Computed values

compound  space group  method  result
Ca4Bi2S  I4/mmm  r²SCAN+rVV10  distance to the next valence band 0.15 eV
SrCuMg30O32  P4/mmm  r²SCAN+U  mean Bader basin volume (Sr) 13.2 Å³; mean Bader basin volume (Cu) 8.7 Å³; mean Bader basin volume (Mg) 4.5 Å³; mean Bader basin volume (O) 14.2 Å³
Nb5Mo3  P4/mmm  r²SCAN  width of hyperbolic range 0.00 eV; mean interband ε2 from 800 to 2500 nm 38
Ag6SeSF2  P1  r²SCAN  electrons per atom (filled shells, Ag 4d) 9.8; band centre from the valence band top (filled shells, Ag 4d) -3.36 eV; electrons per atom (filled shells, Se 4p) 4.7; band centre from the valence band top (filled shells, Se 4p) -2.88 eV; electrons per atom (filled shells, S 3p) 4.9; band centre from the valence band top (filled shells, S 3p) -3.22 eV
tetragonal Ta₂PtAl  P4mm, #99  r²SCAN  interband ε2 (3 eV) 15; interband ε2 (5 eV) 12
Co3(AsO4)2  P21/c  r²SCAN+U  electron mass (at 14° from a) 0.39 m_e; electron mass (across that direction) 0.42 m_e
tetragonal Nb₄WMo₅  P4/mmm, #123  r²SCAN  permittivity at 633 nm (ε1) -3.4; permittivity at 633 nm (ε2) 22
C17H16F2O2  P-1  r²SCAN+rVV10  electrons per atom (filled shells, C 2p) 2.8; band centre from the valence band top (filled shells, C 2p) -4.80 eV; electrons per atom (filled shells, H 1s) 0.7; band centre from the valence band top (filled shells, H 1s) -5.47 eV; electrons per atom (filled shells, O 2p) 4.7; band centre from the valence band top (filled shells, O 2p) -4.50 eV